1. amorphous InGaZnO4 (cooled at 3 K/ps), Zn atom (bonded to 3 O and 1 H; to 4 O without the defect; 1.76 Å from the defect) at an O vacancy holding one H (charge +1; as H on metal; the missing O was bonded to 2 In, 1 Ga and 1 Zn; nearest metals Ga at 1.6 Å, Zn at 2.0 Å, In at 2.2 Å, In at 2.6 Å and Zn at 3.3 Å): DFT-r2SCAN (remark: not checked against measurements; a learned potential made the glass; without the cell's charged background, about 0.2 eV higher per unit of positive charge; with the core hole its sign may differ) initial-state Zn 1s binding-energy shift (relative to its element's mean in the defect-free film) 1.03 eV, initial-state Zn 1s binding-energy shift (relative to the same atom without the defect) 0.91 eV